Crystal & Symmetry & System & Theory & Remark & Result & expt. \\
\hline
rhombohedral LaClBrI & R3m, No. 160 & - & rVV10 & - & lowest optical phonon at the zone centre (negative if imaginary) 66.94 cm⁻¹ & - \\
cubic Rb$_2$NaCaF$_6$ & Fm$\bar{3}$m, No. 225 & 6 GPa & r2SCAN & - & lowest optical phonon at the zone centre (negative if imaginary) -43.46 cm⁻¹ & - \\
orthorhombic GeTe & Cmc2$_1$, No. 36 & fixed SiTe cell & r2SCAN+D3(BJ) & - & calculated band gap 0.0 eV & unstrained GeTe (amorphous): optical gap = 0.52 eV (298 K, photon energy where absorption coefficient is 100 cm-1) \\
orthorhombic ordered Mg$_{0.5}$Zn$_{0.5}$Te & Pmn2$_1$, No. 31 & - & OFR2 & - & formation energy -0.7 eV per atom & - \\
wurtzite BeS & - & +2% equibiaxial strain in (0001) & PBEsol & - & lowest optical phonon at the zone centre (negative if imaginary) 160.2 cm⁻¹; mean lattice thermal conductivity at 300 K 102.6 W/(m K); lattice thermal conductivity across the c axis at 300 K 101.8 W/(m K); lattice thermal conductivity along the c axis at 300 K 104.1 W/(m K); mean lattice thermal conductivity at 300 K with a single isotope of each element 108.6 W/(m K) & - \\
PbAg$_2$BeSe$_4$ & #82 & - & PET-OMat-S (machine-learned potential) & - & elastic constant C44 21.35 GPa; Poisson's ratio (Hill average) 0.352; longitudinal speed of sound in a polycrystal 3.382 km/s; transverse speed of sound in a polycrystal 1.617 km/s; elastic Debye temperature 183.1 K & - \\
ZrTiSnS6 & P3m1 & - & TPSSh & - & calculated smallest direct gap 1.188 eV & - \\
MgS2 & Pnnm & - & r2SCAN & - & elastic Debye temperature 467.6 K & - \\
tetragonal LaCuAl$_3$ & I4mm, No. 107 & fixed LaAuAl$_3$ cell & r2SCAN & - & density of states within about 0.2 eV of the Fermi level 0.279 states/eV per atom; Drude plasma energy (mean over directions) 4.223 eV; Drude plasma energy (in the basal plane) 4.460 eV; Drude plasma energy (along c) 3.703 eV; resistivity times mean free path, ρλ (mean over directions) 20.85 10⁻¹⁶ Ω m²; resistivity times mean free path, ρλ (in the basal plane) 19.14 10⁻¹⁶ Ω m² & - \\
Ta3MoAs4 & C2 & - & r2SCAN+SOC & - & volume 17 Å³ per atom & - \\
KLiCdO2 & P3m1 & - & MACE-MPA-0 (machine-learned potential) & - & shear modulus (Hill average) 26.52 GPa; Young's modulus (Hill average) 67.86 GPa; elastic constant C11 81.56 GPa; elastic constant C12 27.88 GPa; elastic constant C13 35.86 GPa; elastic constant C33 104.7 GPa & - \\
orthorhombic ordered GaP$_{0.5}$As$_{0.5}$ & Pmc2$_1$, No. 26 & - & MACE-MPA-0 (machine-learned potential) & - & highest zone-centre vibration of the computed cell 340.2 cm⁻¹ & - \\
orthorhombic GeSi$_2$ & Imma, No. 74 & uniaxially strained by -0.5% along [010] & r2SCAN0 & - & calculated smallest direct gap 2.371 eV & - \\
monoclinic InAl$_4$GaN$_6$ & Cm, No. 8 & - & PET-OMAD-S (machine-learned potential) & - & bulk modulus 182 GPa & - \\
tetragonal Rh$_2$CuAl & P4/mmm, No. 123 & - & MS2 & - & density of states within about 0.2 eV of the Fermi level 0.950 states/eV per atom; mean Fermi velocity 2.946 10⁵ m/s & - \\
orthorhombic Ra$_3$CaO$_4$ & Cmmm, No. 65 & - & PBEsol & doubtful & hole mass (harmonic mean over directions) 0.862 m_e & - \\